r2SCAN+rVV10 predicts that BaCaHgP2 in No. 36 has an electrons per atom (filled shells, Ba 5p) of 6.0, a band centre from the valence band top (filled shells, Ba 5p) of -13.42 eV, an electrons per atom (filled shells, Hg 5d) of 9.9, a band centre from the valence band top (filled shells, Hg 5d) of -7.40 eV, an electrons per atom (filled shells, P 3p) of 4.7 and a band centre from the valence band top (filled shells, P 3p) of -1.94 eV.
r2SCAN+rVV10 gives C$_{4}$H$_{14}$Br$_{4}$N$_{2}$Pb in P$\bar{1}$ an elastic constant (C11) of 31.8 GPa, an elastic constant (C12) of 20.1 GPa, an elastic constant (C13) of 12.1 GPa, an elastic constant (C22) of 35.0 GPa, an elastic constant (C23) of 12.2 GPa and an elastic constant (C33) of 25.0 GPa.
r2SCAN+rVV10 gives the 121Sb Mössbauer effect in La$_{4}$SiSb$_{2}$ in I$\bar{4}$2d an isomer shift against InSb (Sb) of 1.23 mm/s, a quadrupole coupling (Sb) of 2.81 mm/s, a field gradient Vzz (Sb) of 6.40 ×10²¹ V/m² and a field gradient's asymmetry (Sb) of 0.98.
r²SCAN predicts that CaCo2SiP in I4mm has a resistivity times mean free path along worst axis of 16.6 ×10⁻¹⁶ Ω m².
r²SCAN gives LaAgAuSn in F$\bar{4}$3m an electrons per atom (filled shells, La 5d) of 2.4, a band centre from the Fermi level (filled shells, La 5d) of -2.92 eV, an electrons per atom (filled shells, La 4f) of 0.2, a band centre from the Fermi level (filled shells, La 4f) of -2.33 eV, an electrons per atom (filled shells, Ag 4d) of 9.8 and a band centre from the Fermi level (filled shells, Ag 4d) of -5.23 eV.
r²SCAN gives Sr$_{8}$In in I4/mmm a mean interband ε2 from 800 to 2500 nm of 30.
r2SCAN+rVV10 gives C$_{12}$H$_{11}$N$_{5}$O$_{2}$S in Pc a formation energy of 0.0 eV per atom.
r²SCAN predicts that MnPt$_{6}$Au in P4/mmm has an elastic constant (C11) of 295 GPa, an elastic constant (C12) of 209 GPa, an elastic constant (C13) of 193 GPa, an elastic constant (C33) of 301 GPa, an elastic constant (C44) of 82.8 GPa and an elastic constant (C66) of 99.4 GPa.
r²SCAN predicts that Sc7P3 in P63mc has a bulk modulus of 85 GPa.
r2SCAN+rVV10 gives Sr$_{5}$YSe$_{6}$ in C2/m a unscreened plasma energy of free electrons of 2.61 eV, a least unscreened plasma energy over polarisations of 2.49 eV, a lowest plasmon of 1.22 eV, a width of clear window above plasmon of 2.30 eV, a sunlight absorbed by an opaque piece of 75 % and a daylight through a 10 nm film of 94 %.
r²SCAN predicts that Ba3AgAu in P-1 has a resistivity times mean free path along worst axis of 43.1 ×10⁻¹⁶ Ω m².
r²SCAN gives NdV$_{2}$O$_{6}$(IO$_{3}$) in Pbcm an electrons per atom (filled shells, Nd 5d) of 1.1, a band centre from the valence band top (filled shells, Nd 5d) of -2.95 eV, an electrons per atom (filled shells, V 3d) of 2.9, a band centre from the valence band top (filled shells, V 3d) of -3.18 eV, an electrons per atom (filled shells, I 5p) of 2.2 and a band centre from the valence band top (filled shells, I 5p) of -4.92 eV.
r2SCAN+rVV10 gives Eu2Ge2Se5 in P21/c an electrons per atom (filled shells, Eu 5d) of 1.3, an electrons per atom (filled shells, Eu 4f) of 6.9, a band centre from the valence band top (filled shells, Eu 4f) of -0.10 eV, an electrons per atom (filled shells, Ge 4s) of 1.3, a band centre from the valence band top (filled shells, Ge 4s) of -10.30 eV and an electrons per atom (filled shells, Ge 4p) of 2.3.
r²SCAN gives CaLaPd8B2 in P6/mmm a formation energy of -0.6 eV per atom.
r²SCAN predicts that BaMgSn3 in I-4m2 has an electrons per atom (filled shells, Ba 5p) of 6.0, a band centre from the Fermi level (filled shells, Ba 5p) of -14.60 eV, an electrons per atom (filled shells, Sn 5s) of 1.6, a band centre from the Fermi level (filled shells, Sn 5s) of -7.37 eV, an electrons per atom (filled shells, Sn 5p) of 3.2 and a band centre from the Fermi level (filled shells, Sn 5p) of -2.89 eV.
r²SCAN predicts that ScV$_{2}$Al$_{4}$ in I4/mmm has a unscreened plasma energy of free electrons of 2.79 eV, a least unscreened plasma energy over polarisations of 1.86 eV, a lowest plasmon of 16.26 eV, a sunlight absorbed by an opaque piece of 48 %, a daylight through a 10 nm film of 18 % and a width of hyperbolic range of 0.00 eV.